InGa3Sb3As7 in R3m, #160 by PET-MAD-S 1.6 (machine-learned potential) -> average volume per atom 29.0 Å^3/atom